Simulation summary

zinc-blende AlAs (F-43m), Ru in an interstitial position (Ru_{i}) by DD-RSH-CAM -> distance from the Ru atom to its nearest neighbour, Al (charge +2) 2.58 Å, distance from the Ru atom to its nearest neighbour, Al (charge +1) 2.54 Å, distance from the Ru atom to its nearest neighbour, Al (charge 0) 2.50 Å